crystal	system	theory	remark	energy of the substitutional Re above the most stable state of Re there [eV]	energy of the pair of substitutional Re and a vacancy on Mo sites above the most stable state of Re there [eV]	energy of the Re interstitial or interstitialcy above the most stable state of Re there [eV]
rhenium interfacial diffusion at the coincidence-lattice interface of Mo(110) against Ti-terminated TiN(111)	matched at 14:13 surface cells, rotated by 0.8°, TiN strained by 0.2% and -2.7%	DFT-PBEsol	the same calculation in r2SCAN missed its lab check; an idealized interface	0.00	2.76	4.74